Simulation summary

Q: What does r2SCAN + spin-orbit coupling give for SiN2 (Pa-3)?
A: The VB spin splitting is 0.00 meV, the coefficient α of the SOC-induced valence-band spin splitting is 0.00 eV Å, the spin-splitting energy ΔE (CB) is 0.00 meV and the spin-splitting coefficient α$_{CB}$ is 0.00 eV Å.

Task: estimate the r2SCAN + spin-orbit coupling result for KLiSrBr4 (P21/m).
Answer: VB spin splitting 0.00 meV, coefficient α of the SOC-induced valence-band spin splitting 0.00 eV Å, spin-splitting energy ΔE (CB) 0.00 meV and spin-splitting coefficient α$_{CB}$ 0.00 eV Å

Task: estimate the r2SCAN + spin-orbit coupling result for C$_4$H$_9$ClN$_2$ (C2/c).
Answer: VB spin splitting 0.00 meV, coefficient α of the SOC-induced valence-band spin splitting 0.00 eV Å, spin-splitting energy ΔE (CB) 0.00 meV and spin-splitting coefficient α$_{CB}$ 0.00 eV Å

Q: What does r2SCAN + spin-orbit coupling give for Cd1 F6 Ga1 Rb1 (Imma)?
A: The VB spin splitting is 0.00 meV, the coefficient α of the SOC-induced valence-band spin splitting is 0.00 eV Å, the spin-splitting energy ΔE (CB) is 0.00 meV and the spin-splitting coefficient α$_{CB}$ is 0.00 eV Å.

Task: estimate the r2SCAN + spin-orbit coupling result for C$_{21}$H$_{14}$BrNO (P$\bar{1}$).
Answer: VB spin splitting 0.00 meV, coefficient α of the SOC-induced valence-band spin splitting 0.00 eV Å, spin-splitting energy ΔE (CB) 0.00 meV and spin-splitting coefficient α$_{CB}$ 0.00 eV Å

Task: estimate the r2SCAN + spin-orbit coupling result for Ba2 O15 P5 Rb1 (Pc).
Answer: VB spin splitting 0.00 meV and spin-splitting energy ΔE (CB) 0.00 meV

Q: What does r2SCAN + spin-orbit coupling give for Ba2MgZrSe5 (Cmc21)?
A: The VB spin splitting is 5 meV, the coefficient α of the SOC-induced valence-band spin splitting is 0.17 eV Å and the spin-splitting energy ΔE (CB) is 0.00 meV.

Q: What does r2SCAN + spin-orbit coupling give for La2 O12 S3 (C2/c)?
A: The VB spin splitting is 0.00 meV, the coefficient α of the SOC-induced valence-band spin splitting is 0.00 eV Å, the spin-splitting energy ΔE (CB) is 0.00 meV and the spin-splitting coefficient α$_{CB}$ is 0.00 eV Å.

Task: estimate the r2SCAN + spin-orbit coupling result for O5 Pb1 Y2 (Pbam).
Answer: VB spin splitting 0.00 meV, coefficient α of the SOC-induced valence-band spin splitting 0.00 eV Å, spin-splitting energy ΔE (CB) 0.00 meV and spin-splitting coefficient α$_{CB}$ 0.00 eV Å

Q: What does r2SCAN + spin-orbit coupling give for BaLa7Mg5Nb3O24 (P1)?
A: The VB spin splitting is 0.00 meV and the spin-splitting energy ΔE (CB) is 0.00 meV.

Task: estimate the r2SCAN + spin-orbit coupling result for C$_5$H$_5$AlBr$_3$N (P2$_1$/c).
Answer: VB spin splitting 0.00 meV, coefficient α of the SOC-induced valence-band spin splitting 0.00 eV Å, spin-splitting energy ΔE (CB) 0.00 meV and spin-splitting coefficient α$_{CB}$ 0.00 eV Å

Task: estimate the r2SCAN + spin-orbit coupling result for Br1 Cd1 I1 (P3m1).
Answer: VB spin splitting 0.00 meV, spin-splitting energy ΔE (CB) 0.00 meV and spin-splitting coefficient α$_{CB}$ 0.22 eV Å

Task: estimate the r2SCAN + spin-orbit coupling result for Cs8In2O7 (P21/c).
Answer: VB spin splitting 0.00 meV, coefficient α of the SOC-induced valence-band spin splitting 0.00 eV Å, spin-splitting energy ΔE (CB) 0.00 meV and spin-splitting coefficient α$_{CB}$ 0.00 eV Å

Task: estimate the r2SCAN + spin-orbit coupling result for Hf7 O15 Sr1 (P1).
Answer: VB spin splitting 0.00 meV, spin-splitting energy ΔE (CB) 24 meV and spin-splitting coefficient α$_{CB}$ 0.15 eV Å

Task: estimate the r2SCAN + spin-orbit coupling result for C6H6ONBr (P21).
Answer: VB spin splitting 13 meV, coefficient α of the SOC-induced valence-band spin splitting 0.09 eV Å and spin-splitting energy ΔE (CB) 1 meV

Q: What does r2SCAN + spin-orbit coupling give for Ce1 Cu2 Na2 Se4 (C2/m)?
A: The VB spin splitting is 0.00 meV, the coefficient α of the SOC-induced valence-band spin splitting is 0.00 eV Å, the spin-splitting energy ΔE (CB) is 0.00 meV and the spin-splitting coefficient α$_{CB}$ is 0.00 eV Å.

Task: estimate the r2SCAN + spin-orbit coupling result for As2 Se3 (P$\bar{1}$).
Answer: VB spin splitting 0.00 meV, coefficient α of the SOC-induced valence-band spin splitting 0.00 eV Å, spin-splitting energy ΔE (CB) 0.00 meV and spin-splitting coefficient α$_{CB}$ 0.00 eV Å

Task: estimate the r2SCAN + spin-orbit coupling result for Al1 Au2 Ga1 Se4 (I$\bar{4}$).
Answer: VB spin splitting 0.00 meV, coefficient α of the SOC-induced valence-band spin splitting 0.06 eV Å, spin-splitting energy ΔE (CB) 5 meV and spin-splitting coefficient α$_{CB}$ 0.62 eV Å

Q: What does r2SCAN + spin-orbit coupling give for Br8 Ca1 Tl2 (C2/m)?
A: The VB spin splitting is 0.00 meV, the coefficient α of the SOC-induced valence-band spin splitting is 0.00 eV Å, the spin-splitting energy ΔE (CB) is 0.00 meV and the spin-splitting coefficient α$_{CB}$ is 0.00 eV Å.

Task: estimate the r2SCAN + spin-orbit coupling result for F2 Pd1 (P2$_1$/c).
Answer: VB spin splitting 0.00 meV, coefficient α of the SOC-induced valence-band spin splitting 0.00 eV Å, spin-splitting energy ΔE (CB) 0.00 meV and spin-splitting coefficient α$_{CB}$ 0.00 eV Å

Q: What does r2SCAN + spin-orbit coupling give for C$_4$H$_{21}$NO$_6$ (P2$_1$/m)?
A: The VB spin splitting is 0.00 meV, the coefficient α of the SOC-induced valence-band spin splitting is 0.00 eV Å, the spin-splitting energy ΔE (CB) is 0.00 meV and the spin-splitting coefficient α$_{CB}$ is 0.00 eV Å.

Task: estimate the r2SCAN + spin-orbit coupling result for Ba1 Br1 Cl2 In1 (P2$_1$/m).
Answer: VB spin splitting 0.00 meV, coefficient α of the SOC-induced valence-band spin splitting 0.00 eV Å, spin-splitting energy ΔE (CB) 0.00 meV and spin-splitting coefficient α$_{CB}$ 0.00 eV Å

Task: estimate the r2SCAN + spin-orbit coupling result for Rb$_2$C$_6$O$_4$Br$_2$·2H$_2$O (P2$_1$/c).
Answer: VB spin splitting 0.00 meV, coefficient α of the SOC-induced valence-band spin splitting 0.00 eV Å, spin-splitting energy ΔE (CB) 0.00 meV and spin-splitting coefficient α$_{CB}$ 0.00 eV Å

Task: estimate the r2SCAN + spin-orbit coupling result for MgHgSe2 (Pmn21).
Answer: VB spin splitting 0.00 meV, coefficient α of the SOC-induced valence-band spin splitting 0.05 eV Å, spin-splitting energy ΔE (CB) 0.00 meV and spin-splitting coefficient α$_{CB}$ 0.06 eV Å

Task: estimate the r2SCAN + spin-orbit coupling result for O6 Pb1 Ra1 Te1 (P312).
Answer: VB spin splitting 76 meV and spin-splitting energy ΔE (CB) 0.00 meV

Task: estimate the r2SCAN + spin-orbit coupling result for CaThN2 (I41/amd).
Answer: VB spin splitting 0.00 meV, coefficient α of the SOC-induced valence-band spin splitting 0.00 eV Å, spin-splitting energy ΔE (CB) 0.00 meV and spin-splitting coefficient α$_{CB}$ 0.00 eV Å

Q: What does r2SCAN + spin-orbit coupling give for F12 In2 O1 Zr3 (R$\bar{3}$m)?
A: The VB spin splitting is 0.00 meV, the coefficient α of the SOC-induced valence-band spin splitting is 0.00 eV Å, the spin-splitting energy ΔE (CB) is 0.00 meV and the spin-splitting coefficient α$_{CB}$ is 0.00 eV Å.

Task: estimate the r2SCAN + spin-orbit coupling result for Ca2 Cd1 N2 (I4/mmm).
Answer: VB spin splitting 0.00 meV, coefficient α of the SOC-induced valence-band spin splitting 0.00 eV Å, spin-splitting energy ΔE (CB) 0.00 meV and spin-splitting coefficient α$_{CB}$ 0.00 eV Å

Task: estimate the r2SCAN + spin-orbit coupling result for Cs2 F1 H5 Si1 (I4mm).
Answer: VB spin splitting 0.00 meV and spin-splitting energy ΔE (CB) 0.00 meV

Q: What does r2SCAN + spin-orbit coupling give for Ac2 Ga1 O6 Sc1 (Fm$\bar{3}$m)?
A: The VB spin splitting is 0.00 meV, the coefficient α of the SOC-induced valence-band spin splitting is 0.00 eV Å, the spin-splitting energy ΔE (CB) is 0.00 meV and the spin-splitting coefficient α$_{CB}$ is 0.00 eV Å.

Q: What does r2SCAN + spin-orbit coupling give for B1 Ba2 Cl1 N2 (I4$_1$32)?
A: The VB spin splitting is 0.00 meV and the spin-splitting energy ΔE (CB) is 0.00 meV.

Task: estimate the r2SCAN + spin-orbit coupling result for Au1 La3 Se7 Sn1 (P6$_3$).
Answer: VB spin splitting 94 meV, coefficient α of the SOC-induced valence-band spin splitting 0.31 eV Å and spin-splitting energy ΔE (CB) 5 meV